Simulation summary

crystal	symmetry	system	functional	theoretical band gap [eV]
Mg2Cd3S3Te2	R3m	uniaxial [11-20] strain of +0.8%	HSE06	1.02